Simulation summary

1. NiGaCrO4 (nickel gallium chromium oxide) (No. 91): HSE calculated minimum vertical gap between the valence and conduction bands 4.55 eV, bandgap calculated with spin–orbit coupling (SOC) 4.46 eV
2. WMoO6 (Amm2), Ta on W's site: r2SCAN, against HSE06's band edges donor ionisation energy (EC − ED) 1.65 eV, acceptor ionization energy ΔEA from the valence band edge 1.07 eV, deepest defect transition level, from the nearer of the VBM and CBM 1.07 eV
3. natisite-type lithium vanadyl silicate: r2SCAN+U OH* binding free energy ΔG_OH 0.06 eV, overpotential for water oxidation to O₂ 1.04 V, free energy change from *OH to *O 1.04 eV
4. Al17O21N3 (No. 1): HSE calculated minimum vertical gap between the valence and conduction bands 5.89 eV